- first saddle point for aqueous H₂O₂ cleaving the Ga-O bond of GaF₂(H₂O)-OGa(OH)₂(H₂O) (cluster model for Ga₂O₃), with the O-O bond of H₂O₂ unbroken, 3 further explicit waters, etchant at 1 mol/L, a path on which the metal first binds the new group; at this point: Ga-O forms and H transfer: ωB97M-V/SMD//B3LYP-D4 Wiberg bond order between the central Ga and the leaving O 0.39, partial charge on the central Ga from IAO population analysis 1.33 e, intrinsic atomic orbital (IAO) charge of the departing oxygen -0.82 e, WBI(Ga–O, forming) 0.30
- GaN(10-10):NH₂,H (one NH₂ per top Ga, one H per top N) with 2.0 NH₂ nm⁻² → Cl, A = 0.99 nm² per surface cell: r2SCAN+rVV10 (remark: from a provisional projection) mean Cl-Ga ICOHP for added chlorine bonded to 1 Ga -6.24 eV, mean ICOBI per Cl–Ga bond, added Cl with 1 Ga neighbours 0.77
- reconstructed C54 TiSi₂(001) slab with 11.5 Br per nm² adsorbed, A = 1.57 nm² per surface cell: r2SCAN+rVV10 (remark: a rebuilt layer, which a real surface needn't reach) mean Bader charge before modification of surface Ti bonded to 1 Br of the added atoms 1.26 e, mean net atomic charge (Bader) after modification, surface Ti with 1 added Br neighbours 1.33 e, pre-modification average Ti–Si back-bond distance (bonds that remain unbroken) at surface Ti sites that bind 1 added Br 2.653 angstrom, mean bond distance from surface Ti carrying 1 added Br to its back-bonded Si neighbors, intact bonds, after modification 2.682 angstrom
- C-type O₃Sc₂, point defect Li_Sc, substitutional site 8a, coordination number 6 with O ligands, mean bond length at the site 2.12 Å: DD-RSH-CAM shortest Li–O separation, defect charge +3 1.94 angstrom, off-center displacement of Li (charge state +3) 0.94 angstrom, shortest Li–O separation, defect charge +2 1.91 angstrom, off-center displacement of Li (charge state +2) 0.79 angstrom, shortest Li–O separation, defect charge -1 1.99 angstrom, off-center displacement of Li (charge state -1) 0.26 angstrom
- reaction Rh(cyclo[CH2CH2CHCHCH2CHCHCH])(acac)* → Rh(acac)* + cyclo[CH2CH2CHCHCH2CHCHCH]* on Rh(211), acac: acetylacetonate: harmonic transition-state theory on RPBE//rev-vdW-DF2 (remark: an adsorbate's ring lies on the surface, and has nearly left its metal) log10(kf/s⁻¹) at 200 °C 7.9, log10(kf/s⁻¹) at 300 °C 8.8, log10(kf/s⁻¹) at 400 °C 9.3
- reaction CuI* → Cu* + I* on Al-terminated θ-CuAl2(001) precovered with 19.2 H per nm², lateral cell area: 1.46 nm²: harmonic transition-state theory on rev-vdW-DF2 (remark: this method missed its lab check on clean surfaces' barriers; the layer rearranges into a higher form than its reference, and a lower one may exist; no saddle was found on the path) log10(kf/s⁻¹) at 200 °C 5.9, log10(kf/s⁻¹) at 300 °C 7.2, log10(kf/s⁻¹) at 400 °C 8.1, base-10 logarithm of the per-site reverse rate constant in s⁻¹ at 300 °C and unit coverages 7.6, log10 of the reactive uptake coefficient at 300 °C, excluding site blocking by the layer 0.0
- fluorinated C-type (bixbyite) Y₂O₃(111) with 3.1 μ-F per nm², etch step *YF2 + HF(g) → *YF2-F + H (on 1 O) (HF splitting its H-F bond), 1.94 nm² slab model: HSE06-D3(BJ)//r2SCAN+rVV10 (remark: the product has a lower form) computed electronic band gap of the product-adsorbed thin slab, with surface states included 5.17 eV
- fifth intermediate in the aqueous cleavage of the Si-N bond of Si(NH2)2F-N(SiH3)2 (a cluster model of silicon nitride) by H3PO4 with H3O⁺, 3 further explicit waters, etchant at 1 mol/L, its parts already together, associative path; at this point: adduct: B3LYP-D4/C-PCM r(Si–N_leaving) 1.969 angstrom
- transformation of HF plus GeH₂F(SiH₃) into GeH₂F₂ plus SiH₄ under aqueous conditions, un-ionized molecules at 1 M in pure water, without explicit solvation: LC-ωPBE-D3(BJ)/SMD//B3LYP-D4 (remark: checked against only a few measurements; the continuum hydrates HF too weakly) Gibbs free energy of reaction at 25 °C -52.1 kJ/mol
- the reaction Ru(acac)2(CO)2* → Ru(CH3C(O)CHC(CH2)O)(acac)(CO)2* + H* on Ru(10-15) precovered with 10.6 B per nm², 1.69 nm² cell, acac: acetylacetonate: rev-vdW-DF2 (remark: this method missed its lab check on clean surfaces' barriers; the surface itself rearranges; the search may have missed a lower arrangement of the layer) energy barrier for the surface reaction from the adsorbed initial state 0.44 eV
- aqueous cleavage of the Si-Sb bond of Si(OH)3-SbH2 (a cluster model of antimony-doped silicon) by HF, plus 3 explicit H2O, etchant conc. 1 M, proceeding associatively: LC-ωPBE-D3(BJ)/SMD//B3LYP-D4 (remark: this method missed its lab check) Gibbs free energy change from the separated reactants to the product complex at 25 °C -83.9 kJ/mol
- intermediate in the aqueous oxidation of the Si-H bond of Si-H on the dimer of a nine-atom cage cut from Si(100) and capped with H (a cluster model of silicon) by ClO⁻, 3 further explicit waters, etchant at 1 mol/L, multistep oxidation; at this point: adduct: B3LYP-D4/C-PCM r(Si–H_leaving) 1.496 angstrom, new Si–O bond length 1.922 angstrom, angle between the newly formed bond and the leaving-group bond 89 °
- β-Ga₂O₃ (space group C2/m), Al_Ga–Fe_Ga center, charge +1, spin 2, on the Ga site with 6 O at a mean 2.00 Å and the Ga site with 6 O at a mean 2.00 Å, about C1 symmetry, nucleus: Fe with 6 O at 1.86 to 2.18 Å, part of the defect and with the most spin: r2SCAN on HSE06 geometries (remark: transition-metal guests' couplings missed their lab check; the ground state is unsure; the orbital term is left out, and may be large) A_iso(⁵⁷Fe) -13.5 MHz, iron-57 axial hyperfine constant (A∥ − A_iso)/2 3.66 MHz
- WSi₂ (tungsten silicide) (space group I4/mmm), S at a vacancy trap on the W sublattice, S adjacent to 5 Si, relative to the defect-free crystal and gas-phase S₂, pure W as reservoir for the removed W: r2SCAN meta-GGA (remark: not checked against measurements; vacancy energies converge slowly with the cell's size in this crystal) heat of solution without zero-point correction 4.70 eV, dissolution energy including zero-point vibrational energy 4.73 eV
- reaction Ir(acac)3(g) + 5/4 CH3OH(g) → Ir(s) + 4 CH3CHO(g) + 5/2 C2H4(g) + 13/4 CO(g), acac: acetylacetonate: optB88-vdW//rev-vdW-DF2 (remark: this method missed its lab check, putting depositions too far uphill) electronic energy of reaction 6.18 eV, free energy change of the reaction at 200 °C, 1 bar of each gas -0.66 eV, free energy change of the reaction at 300 °C, 1 bar of each gas -1.92 eV, free energy change of the reaction at 400 °C, 1 bar of each gas -3.17 eV
- clean (111) surface of aluminum, surface Al atom (bonded to 3 Al, and to 5 C and Pt of the adsorbate; 2.3 Å above the adsorbate-free surface's top heavy atom) beside reacted Pt(MeCp)Me3 (split into C3H9Pt (on Al) and C6H7 (on Al)), adsorbate coverage of 0.91 per nm²: PBEsol ΔSCF on r2SCAN+rVV10 geometries (remark: its lab check passed, but had no case like this; other products may be lower) Al 2p3/2 core-level binding energy (CLBE, Fermi-level reference, aligned to one measured peak) 73.55 eV, Al 2p3/2 relative binding energy (substrate line set to zero) 0.91 eV